A Bi dopant on an As site in Ge₂As₂Te₅ in #164 (1 in 8) was studied in r2SCAN+rVV10, where its lattice constant a equals 4.139 Å, its lattice constant c equals 16.99 Å, its mean distance from the doped site to its 6 nearest neighbours equals 3.090 Å and its change in volume per atom equals 1.926 %.

Within DFT-HSE06, BiInRb₂Br₄Cl₂ in #1 is found to have an energy of mixing from Rb2InBiCl6 and Rb2InBiBr6 in the R3 structure of 1.418 meV/atom.

An Au dopant on a Si site in Mn5Si3-type Y₅Si₃ (1 in 12) was studied in MS1, where its density of states within about 0.4 eV of the Fermi level equals 0.622 states/eV per atom.

Within DFT-HSE06, the (100) face of vanadium platinum silicide V₂PtSi₂ in #127 (9.3 Å film) is found to have a density of states within about 0.2 eV of the Fermi level of 0.426 states/eV per atom.

Within MACE-MPA-0 (machine-learned potential), the (100) face of titanium vanadium arsenide TiVAs in #129 (8.9 Å film) is found to have a surface energy of 1.86 J/m2.

Within DFT-HSE06, the (112̄0) face of scandium indium gallium nitride ScIn₃GaN₅ in #160 (5.2 Å film) is found to have an electron affinity of 3.73 eV.

the Ta-Zn compound Ta₈Zn in #139 was studied in SOGGA, where its density of states within about 0.4 eV of the Fermi level equals 0.947 states/eV per atom.

Within r2SCAN+rVV10+SOC, the rubidium indium phosphide RbInP in #12 is found to have a hole mass (harmonic mean over directions) of 0.500 m_e.

Within DFT-PBEsol, Ta2Ni3PdAu2 in C222 is found to have a volume of 14.1 Å³/atom.

The (110) surface of Zr2ZnIn in P4/mmm (8.6 Å film) was studied in DFT (LDA), where its work function equals 3.51 eV.

Within HSE12s, the (100) face of manganese cobalt aluminum boride Mn₂CoAl₂B₂ in #65 (7.1 Å film) (remark: doubtful: it includes the strain energy of another functional's geometry) is found to have a surface energy of -0.01 J/m2.

Within DFT-HSE06, TeSe₃O₈ in #5 (remark: doubtful: it includes the strain energy of another functional's geometry) is found to have an energy of mixing from TeO2 and SeO2 in the P41212 structure of -13.83 meV/atom.

Within BLYP+D3(BJ), a S dopant on an O site in sodium peroxide (NaO) in #194 (1 in 16) (remark: doubtful: it includes the strain energy of another functional's geometry) is found to have a substitution energy of 0.94 eV.

Within DFT-r2SCAN, a neutral Y vacancy (site 1 of 5) in Y12In3Al in P4/mmm (32-atom cell, from the pure elements) is found to have a defect formation energy of 1.17 eV.

Within DFT-PBEsol, the (001) face of ordered CoSn₀.₅Ge₀.₅ in #14 (13.4 Å film) is found to have a work function of 4.43 eV.

BiMnCaSrO₆ in #8 was studied in DFT-r2SCAN, where its mean distance from Ca to its 5 nearest neighbours equals 2.432 Å and its mean distance from Sr to its 5 nearest neighbours equals 2.559 Å.

The (100) face of ordered ZnS₀.₈Te₀.₂ in #82 (4.3 Å film) was studied in DFT-PBEsol, where its surface energy equals 0.73 J/m2.

Within DFT-PBEsol, the (110) surface of CuIn3 in P21/m (7.1 Å film) is found to have a surface energy of 0.63 J/m2.

the strontium magnesium palladium germanide SrMgPdGe₂ in #119 was studied in DFT-HSE06, where its density of states within about 0.2 eV of the Fermi level equals 0.261 states/eV per atom.

A two-dimensional (2D) nanosheet of manganese tin sulfide MnSnS₄ in #10 (3 layers) was studied in DFT (LDA), where its density of states within about 0.2 eV of the Fermi level equals 0.231 states/eV per atom, its spin polarisation near the Fermi level equals -11.56 % and its largest spin moment on one atom equals 2.802 μB.

Within DFT-PBEsol, the (001) face of Ni-Au compound Ni₄Au₃ in #139 (12.1 Å film) is found to have a net moment of 0.32 μB/atom.

Within DFT-r2SCAN, a neutral Li interstitial in CdO in Fm-3m (32-atom cell, O-rich) is found to have a defect formation energy of -0.13 eV.

Within DFT-r2SCAN, a neutral H interstitial defect in Ba-Pd-Al compound BaPd₂Al₅ in #71 (32-atom cell) is found to have a density of states within about 0.4 eV of the Fermi level of 0.292 states/eV per atom.

Within MACE-MPA-0 (machine-learned potential), In₂SiSTe₂ in #42 (remark: doubtful: it relaxed to a cell whose proportions differ from the given one's by over 8%) is found to have a volume of 30.0 Å³/atom.